compound & space group & case & theory & remark & result \\
\hline
an extra La atom in amorphous CaMgSi2O6 & - & charge +2, mean over cells' lowest sites & DFT-r2SCAN & a learned potential made the glass; charge or spin leaves the guest in some cells & Bader charge of La 2.04 e; net spin moment 1 μB \\
La atom dissolved interstitially in amorphous Ta50C25N25 & - & relaxed from the largest voids, mean over sites & DFT-r2SCAN & a learned potential made the glass & Bader charge of La (at rest) 1.44 e; Bader volume of La (at rest) 18.0 Å³; magnetic moment of La (at rest) 0 μB; distance from La to its nearest atom (at rest) 2.35 Å \\
hexagonal La2O3 & - & Zr_La–F_O center, charge 0, on the O site with 6 La at 2.73 Å & DFT-r2SCAN & - & Bader charge of La (one atom 3.3 Å from the defect's centre) 2.09 e; Bader charge of O (one atom 3.4 Å from the defect's centre) -1.38 e; Bader charge of O (one atom 3.5 Å from the defect's centre) -1.42 e; Bader charge of O (mean over 2 atoms 3.6 Å from the defect's centre) -1.38 e; Bader charge of O (one atom 4.2 Å from the defect's centre) -1.36 e; Bader charge of La (mean over 2 atoms 4.3 Å from the defect's centre) 2.08 e \\
an extra La atom in amorphous Ti47N33O20 & - & relaxed from the largest voids, mean over sites & DFT-r2SCAN & a learned potential made the glass & Bader charge of La (at the easiest hop's saddle) 1.81 e; Bader volume of La (at the easiest hop's saddle) 19.0 Å³; magnetic moment of La (at the easiest hop's saddle) 0 μB; distance from La to its nearest atom (at the easiest hop's saddle) 2.31 Å \\
W & Pm-3n, no. 223 & La_W, the lowest of the inequivalent sites & DFT-r2SCAN & - & Bader charge of La 0.63 e; magnetic moment of La 0 μB; relaxation volume 10.3 Å³; shortest La-W distance 2.61 Å \\
La atom dissolved interstitially in amorphous La2Si2O7 & - & charge +3, mean over cells & DFT-r2SCAN & a learned potential made the glass & Bader charge of La (at the start of migration) 2.22 e; net spin moment (at the start of migration) 0.0 μB; distance from La to its nearest atom (at the start of migration) 2.26 Å; strain energy of the glass (at the start of migration) 5.89 eV \\
La atom dissolved interstitially in amorphous SnO2 & - & charge +3, mean over cells' lowest sites & DFT-r2SCAN & a learned potential made the glass & Bader charge of La 2.24 e; net spin moment 0.0 μB \\